Task: estimate the DFT-r2SCAN result for the Σ9(11 11 -1)/(-1-11)[1-10] asymmetric tilt grain boundary of fcc aluminum (remark: not checked against measurements).
Answer: work of separation relative to the crystal's relaxed free surfaces 1.43 J/m2 and bulk cleavage energy on the grain boundary planes 2.05 J/m2

Q: What does DFT-r2SCAN give for the Σ85 (13 1 0)[001] symmetric tilt grain boundary in bcc W (remark: not checked against measurements)?
A: The work of separation relative to the crystal's relaxed free surfaces is 7.04 J/m2 and the bulk cleavage energy on the grain boundary planes is 8.70 J/m2.

Task: estimate the DFT-r2SCAN result for the (10-12) twin–matrix interface in WC-type WC (remark: not checked against measurements).
Answer: work of separation relative to the crystal's relaxed free surfaces 6.82 J/m2 and bulk cleavage energy on the grain boundary planes 9.25 J/m2

Task: estimate the DFT-r2SCAN result for the Σ33 (225)[1-10] symmetric tilt grain boundary in rock-salt TiN (remark: not checked against measurements).
Answer: work of separation relative to the crystal's relaxed free surfaces 2.83 J/m2 and bulk cleavage energy on the grain boundary planes 5.61 J/m2

Q: What does DFT-r2SCAN give for the (32-54) twin interface in MoP (WC type) (remark: not checked against measurements)?
A: The work of separation relative to the crystal's relaxed free surfaces is 2.67 J/m2 and the bulk cleavage energy on the grain boundary planes is 4.51 J/m2.

Task: estimate the DFT-r2SCAN result for the Σ85 (760)[001] symmetric tilt grain boundary in fcc Ir (remark: not checked against measurements; a lower structure may exist; may depend on the cell's size).
Answer: work of separation relative to the crystal's relaxed free surfaces 4.97 J/m2

Q: What does DFT-r2SCAN give for the Σ51 (772)[1-10] symmetric tilt grain boundary in bcc Nb (remark: not checked against measurements; may depend on the cell's size)?
A: The work of separation relative to the crystal's relaxed free surfaces is 3.75 J/m2.

Task: estimate the DFT-r2SCAN result for the Σ9 (114)[1-10] symmetric tilt grain boundary in rock-salt TiC (remark: not checked against measurements).
Answer: work of separation relative to the crystal's relaxed free surfaces 4.92 J/m2 and bulk cleavage energy on the grain boundary planes 6.77 J/m2

Q: What does DFT-r2SCAN give for the fcc Au Σ59(553)/[1-10] symmetric tilt boundary (remark: not checked against measurements)?
A: The work of separation relative to the crystal's relaxed free surfaces is 1.53 J/m2 and the bulk cleavage energy on the grain boundary planes is 1.88 J/m2.

Q: What does DFT-r2SCAN give for the Σ61 (650)[001] symmetric tilt grain boundary in diamond-cubic Si (remark: not checked against measurements; may depend on the cell's size)?
A: The work of separation relative to the crystal's relaxed free surfaces is 2.79 J/m2.

Task: estimate the DFT-r2SCAN result for (11-28)[1-100] symmetric tilt grain boundary in hcp Zr (remark: not checked against measurements; r2SCAN puts another bulk phase lower; may depend on the cell's size; the boundary is a wide layer).
Answer: work of separation relative to the crystal's relaxed free surfaces 3.16 J/m2

Q: What does DFT-r2SCAN give for the Σ11 (441)/(-2-25)[1-10] asymmetric tilt grain boundary in bcc Ta (remark: not checked against measurements; may depend on the cell's size)?
A: The work of separation relative to the crystal's relaxed free surfaces is 4.24 J/m2.

Q: What does DFT-r2SCAN give for the Σ3 (22-1)/(001)[1-10] asymmetric tilt grain boundary in rock-salt TaC (remark: not checked against measurements)?
A: The work of separation relative to the crystal's relaxed free surfaces is 3.36 J/m2 and the bulk cleavage energy on the grain boundary planes is 5.37 J/m2.

Task: estimate the DFT-r2SCAN result for (10-14)[1-210] symmetric tilt grain boundary in hcp Hf (remark: not checked against measurements; may depend on the cell's size).
Answer: work of separation relative to the crystal's relaxed free surfaces 3.27 J/m2

Q: What does DFT-r2SCAN give for the Σ51 (117)[1-10] symmetric tilt grain boundary in diamond-cubic Ge (remark: not checked against measurements; may depend on the cell's size)?
A: The work of separation relative to the crystal's relaxed free surfaces is 2.25 J/m2.

Q: What does DFT-r2SCAN give for the Σ5 (430)/(100)[001] asymmetric tilt grain boundary in diamond-cubic C (remark: not checked against measurements)?
A: The work of separation relative to the crystal's relaxed free surfaces is 11.63 J/m2 and the bulk cleavage energy on the grain boundary planes is 14.62 J/m2.

Q: What does DFT-r2SCAN give for the β-Sn (431) twin boundary (remark: not checked against measurements; r2SCAN puts another bulk phase lower; a lower structure may exist)?
A: The work of separation relative to the crystal's relaxed free surfaces is 0.85 J/m2.

Task: estimate the DFT-r2SCAN result for the (43-72) twin boundary in ruthenium with the hexagonal close-packed structure (remark: not checked against measurements).
Answer: work of separation relative to the crystal's relaxed free surfaces 5.01 J/m2 and bulk cleavage energy on the grain boundary planes 7.12 J/m2

Task: estimate the DFT-r2SCAN result for the Σ67 (337)[1-10] symmetric tilt grain boundary in fcc Ag (remark: not checked against measurements; a lower structure may exist; may depend on the cell's size).
Answer: work of separation relative to the crystal's relaxed free surfaces 1.73 J/m2

Task: estimate the DFT-r2SCAN result for the Σ39 (111) twist grain boundary in fcc Rh (remark: not checked against measurements).
Answer: work of separation relative to the crystal's relaxed free surfaces 3.83 J/m2 and bulk cleavage energy on the grain boundary planes 4.51 J/m2